{"compound": "amorphous In-Ga-Zn oxide (In:Ga:Zn = 5:1:6)", "system": "Zn atom (bonded to 4 O; 3.78 Å from the defect) at interstitial H (charge +1; as a hydroxyl; nearest metals Zn at 2.4 Å, Zn at 2.5 Å, In at 2.5 Å, Zn at 2.5 Å and Ga at 2.6 Å)", "method": "HSE06 on r2SCAN geometries", "remark": "such values missed their lab check; a learned potential made the glass", "quadrupole coupling C_Q of ⁶⁷Zn [MHz]": -17.5}
{"compound": "Ge(100)-(2×1) with 0.5 ML OH and 0.5 ML H (one of each on every dimer, OH all on one side of the row)", "system": "band of the umbrella of CH3 bonded to N (6 modes per cell) at the reacting site after the step O-H* + Hf(NMe2)4 → O-Hf(NMe2)3* + HNMe2, 1.3 nm² surface cell", "method": "r2SCAN+rVV10", "remark": "the product may have lower forms", "harmonic wavenumber (intensity-weighted mean) [cm-1]": 1442, "harmonic wavenumber with D in place of H [cm-1]": 1089}
{"compound": "the aqueous cleavage of the Si-N bond of Si(NH2)2F-NHSiH3 (a cluster model of silicon nitride) by acetic acid", "system": "3 further explicit waters, etchant at 1 mol/L, associative path", "method": "ωB97M-V/C-PCM//B3LYP-D4", "remark": "this method missed its lab check", "Gibbs energy of the reactant complex relative to the separated reactants (25 °C) [kJ/mol]": 34.4, "Gibbs energy of the first transition state relative to the separated reactants (Si-O forms, 25 °C) [kJ/mol]": 44.4, "Gibbs energy of the first intermediate relative to the separated reactants (adduct, 25 °C) [kJ/mol]": 16.2, "Gibbs energy of the second intermediate relative to the separated reactants (adduct, 25 °C) [kJ/mol]": -17.0, "Gibbs energy of the third transition state relative to the separated reactants (2 H transfers, 25 °C) [kJ/mol]": 0.9, "Gibbs energy of the third intermediate relative to the separated reactants (adduct, 25 °C) [kJ/mol]": -21.2}
{"compound": "TaSi2", "space_group": "P6222", "system": "Co on Ta's site at the stacking fault on (0001), with a shift of 1/6[2-1-10]", "method": "PBEsol on r2SCAN geometries", "remark": "not checked against measurements; the guest's magnetic state differs between sites; this method finds another magnetic state", "segregation energy (on the site nearest the fault plane, negative if bound) [eV]": 0.477, "segregation energy (on the lowest site near the fault, negative if bound) [eV]": -0.197}
{"compound": "clean Mo(110) surface", "system": "C6H6 adsorbed, surface cell area 1.12 nm²", "method": "r2SCAN+rVV10", "molecular adsorption energy (negative if bound) [eV]": -2.80}
{"compound": "bare RuAl(110)", "system": "recoil ejection of Al from the surface, kick along the outward normal to the Al atom, which has 6 Al-Ru and 4 Al-Al bonds to the surface and lies 0.01 Å below the highest atom, 1.00 nm² cell at 0 K", "method": "r2SCAN molecular dynamics", "remark": "not checked against measurements; r2SCAN probably overstates the slab's magnetism", "outward kinetic energy left to the Al once it has escaped (estimated after a recoil of 7.821 eV) [eV]": 0.65, "outward kinetic energy left to the Al once it has escaped (estimated after a recoil of 10.3 eV) [eV]": 3.11}
{"compound": "wurtzite GaN", "space_group": "P63mc", "system": "Sc on Ga's site next to interstitial H, net spin 1 μB at charge 0 and 0 μB at charge -1", "method": "DD-r2SCAN", "remark": "one charge is never the lowest (negative U); the pair isn't bound at some charges", "mass-weighted displacement ΔQ between the charge states (0/-1) [amu^½ Å]": 2.02, "largest displacement of an atom between the charge states (0/-1) [Å]": 0.27}
{"compound": "near-surface B out-diffusion in C54-TiSi2(111) (Si-terminated)", "system": "axes a < b < c, 1.5 B atoms/nm², from its most stable site up to 2.15 Å deep to that on the surface", "method": "RPBE on rescaled rev-vdW-DF2 geometries", "remark": "not checked against measurements; the clean surface is partly reconstructed", "overall barrier (without zero-point energy) [eV]": 0.72}
{"compound": "a-SiO2 surface at a coverage of 4.1 Si-CH3 nm⁻²", "system": "etch step (*O)3Si(CH3) + HCl(g) → (*O)2SiCl(CH3) + *OH (HCl breaking the Si-O back bond), initial coordination shell of the reacting Si: 3 O at 1.61, 1.64 and 1.66 Å plus 1 C at 1.84 Å, scissile bond 1.66 Å, supercell area 1.45 nm²", "method": "HSE06-D3(BJ)//r2SCAN+rVV10", "remark": "may include the release of crowding strain; one patch of a glass that a learned potential made; one site of one small amorphous model", "computed gap of the thin slab with its surface states (with the products adsorbed) [eV]": 6.91}
{"compound": "non-crystalline Na2Si2O5", "system": "reaction Na-O + H2O → Na-OH + H-O of one molecule with one Na-O bond, at one 2.2 Å bond picked for a low transition state and for a low product, with the attacked Na bonded to 3 O, and the leaving O to 1 Si and 2 Na at angles of 87° and 145° to the bond, in the product", "method": "r2SCAN+rVV10", "remark": "a learned potential made the glass; other bonds change too; the product is barely a minimum", "distance from the attacked Na to the leaving O [Å]": 3.67, "distance from the attacked Na to the molecule's O [Å]": 2.25, "distance from the molecule's O to the transferred H [Å]": 2.68, "distance from the leaving O to the transferred H [Å]": 0.97}
{"compound": "clean Rh(111) surface", "system": "Cl atom (bonded to Ti, and to Rh of the surface; one of 2 alike) of intact adsorbed TiCl4, θ = 1.01 nm⁻²", "method": "RPBE ΔSCF on r2SCAN+rVV10 geometries", "remark": "not checked against measurements", "core-level Cl 2p3/2 binding-energy shift (relative to Cl bonded to Ti in gaseous TiCl4, after adding the adsorbate-free surface's work function) [eV]": -2.55}
{"compound": "amorphous Al2O3 with 7.2 OH/nm²", "system": "tetrakis(ethylmethylamido)hafnium adsorbed, surface cell area 2.22 nm²", "method": "transition-state theory on optB88-vdW//r2SCAN+rVV10", "remark": "not checked against measurements; includes a surface proton's move; one patch of a glass that a learned potential made; the slab has a lower form", "Arrhenius activation energy of molecular desorption (250 °C) [eV]": 1.61, "log10 of the rate constant of molecular desorption in s⁻¹ (150 °C)": 3.2, "log10 of the rate constant of molecular desorption in s⁻¹ (250 °C)": 6.9, "log10 of the rate constant of molecular desorption in s⁻¹ (350 °C)": 9.3, "log10 of the rate constant of molecular desorption in s⁻¹ (450 °C)": 11.1}
{"compound": "second transition state in the aqueous cleavage of the Si-O bond of Si(OSi(OH)3)(OH)2-OSi(OH)3 (a cluster model of SiO2) by F⁻", "system": "3 further explicit waters, etchant at 1 mol/L, associative path; at this point: Si-O breaks", "method": "B3LYP-D4/C-PCM", "Si-O distance (bond to the leaving group) [Å]": 2.384, "magnitude of the imaginary frequency [cm-1]": 119}
{"compound": "Hf0.25Zr0.75O2:Sr (Pca2₁, 3.12% cation-site substitution, 1.56% of O sites vacant for charge balance)", "system": "fully relaxed, single Zr24Hf7SrO63 SQS", "method": "DFT-HSE06", "remark": "not checked against measurements", "lattice constant a [Å]": 5.274, "lattice constant b [Å]": 5.058, "lattice constant c [Å]": 5.102}
{"compound": "gaseous Ta(OEt)", "system": "name: ethoxotantalum", "method": "r2SCAN-D4//ωB97X-D3(BJ)", "remark": "the singlet is spin-contaminated, so the true gap is probably about twice this", "electronic energy of the singlet relative to the triplet [eV]": 0.06}
{"compound": "clean TiN(100) slab", "system": "C atom (bonded to 2 H and 2 C; one of 4 alike) of intact adsorbed HexSH, θ = 0.86 nm⁻²", "method": "r2SCAN ΔSCF on r2SCAN+rVV10 geometries", "remark": "its lab check passed, but had no case like this; the hole is probably overscreened in this small cell", "core-level C 1s binding energy (from the Fermi level, calibrated to one measured line) [eV]": 286.37}
{"compound": "heavily nitrogen-doped 3C-SiC (F-43m, doping concentration 1.5×10²¹ cm⁻³, 3.12% Si-site substitution)", "system": "neutral impurities periodically arranged on sites of 3m symmetry, undoped crystal's r2SCAN cell dimensions, no spin-orbit interaction", "method": "DFT-r2SCAN", "remark": "not checked against measurements", "magnetic moment per dopant [μB]": 1, "magnetic moment on N [μB]": 0.20, "magnetic moment on N's neighbors [μB]": 0.29}
{"compound": "La on Hf's site in a stack of amorphous HfO2 between Ru(0001) electrodes", "system": "2.6 Å from the electrode's outer plane at interface 1, at a site bonded to 5 O + 3 Ru, 10.5×10¹³ per cm²", "method": "DFT-r2SCAN", "remark": "one site in one model; includes a wider rearrangement of the stack; only its sign was checked against measurements", "shift of the electron barrier (positive if the effective work function rises) [eV]": 0.37}
{"compound": "Ru", "space_group": "P6_3/mmc, no. 194", "system": "Mg substituting for Ru at the basal ⟨a⟩ edge dislocation, b = 1/3⟨11-20⟩, line direction ⟨1-100⟩, slip plane (0001), one defect per 9.3 Å of dislocation line", "method": "r2SCAN on PBEsol geometries", "remark": "this method missed its lab check in other metals", "binding energy to the dislocation (positive if they attract) [eV]": 1.72}
{"compound": "reaction Mo((CH3)3CN)(N(CH3)2)2* → Mo(N(CH3)2)2* + (CH3)3CN* on Si-terminated hexagonal MoSi2(10-11)", "method": "rev-vdW-DF2", "remark": "this method missed its lab check; the saddle has no imaginary mode on a rigid slab", "activation barrier from the adsorbed reactant [eV]": 0.41}
{"compound": "CH3NH* dissociation to CH3N* + H* over the Ru/Si-terminated CsCl-type RuSi(110) slab", "method": "optB88-vdW//rev-vdW-DF2", "remark": "not checked against measurements", "reaction energy (each species adsorbed separately) [eV]": -0.13}
{"compound": "HCHO on Al/Sc-terminated Al3Sc(111)", "method": "detailed balance with unit sticking on r2SCAN+rVV10//rev-vdW-DF2", "remark": "the same calculation in rev-vdW-DF2 missed its lab check on binding energies", "log10 of the desorption rate constant in s⁻¹ (200 °C)": -7.7, "log10 of the desorption rate constant in s⁻¹ (300 °C)": -3.4, "log10 of the desorption rate constant in s⁻¹ (400 °C)": -0.3}
{"compound": "initially bare m-HfO2(-111) after adsorption of 0.8 HF/nm²", "system": "1.31 nm² supercell", "method": "r2SCAN+rVV10", "remark": "a rebuilt layer, which a real surface needn't reach", "mean Bader charge (added F bonded to 2 Hf) [e]": -0.78, "mean F-Hf bond length (added F bonded to 2 Hf) [Å]": 2.151}
{"compound": "gas-phase reaction GeH3(tBu) → GeH2 + isobutane", "method": "r2SCAN-D4//PBE0-D3(BJ)", "remark": "the same calculation in ωB97M-V missed its lab check", "activation enthalpy at 298 K (one step) [kJ/mol]": 220.4}